Task: estimate the PET-OMat-S (machine-learned potential) result for Ga₂B₂SbP₃ (Fmm2).
Answer: longitudinal wave velocity of the polycrystalline aggregate 6.213 km/s, transverse wave speed c_T in a polycrystalline solid 3.594 km/s and Debye temperature (elastic) 457.2 K

Task: estimate the PET-OMat-S (machine-learned potential) result for Ga6P5N (P31m).
Answer: polycrystalline shear modulus in the Voigt-Reuss-Hill approximation 54.21 GPa, Hill Young's modulus E_H 133.8 GPa, Γ-point frequency of the computational cell's topmost phonon branch 506.1 cm⁻¹, alloy formation enthalpy from the P3m1 parent compounds GaP and GaN 62.65 meV per atom, Poisson's ratio from the Hill-averaged bulk and shear moduli 0.234 and empirical-model Hv 8.186 GPa